Computed values

When Al_Cd-doped wurtzite CdSe (P63mc, 1.39% of Cd sites, 2.4×10²⁰ cm⁻³) (ordered neutral dopants, undoped-host lattice (r2SCAN+rVV10), site sym. 3m) is calculated with DFT-r2SCAN (remark: not checked against measurements), the mean radius R1 of the first coordination shell of Al is 2.422 Å, the shortest bond length around Al is 2.421 Å, the d_max(Al–NN) is 2.424 Å, the displacement Δr of Al relative to the host lattice site is 0.00 Å and the mean bond distance between the atom to be replaced and its first neighbours in the perfect host crystal is 2.642 Å.